DFT results

At the r2SCAN+rVV10 level, triclinic C15H12N4O2 [#2] shows a Bader partial charge averaged over C sites of 0.20 e, a Bader partial charge averaged over H sites of 0.07 e, a Bader partial charge averaged over O sites of -0.54 e and a Bader partial charge averaged over N sites of -0.70 e.
According to r2SCAN+rVV10, monoclinic Cs2HgUCl6 [#11] has a Bader partial charge averaged over Cs sites of 0.88 e, a Bader partial charge averaged over Hg sites of 0.02 e, a Bader partial charge averaged over U sites of 2.37 e and a Bader partial charge averaged over Cl sites of -0.69 e.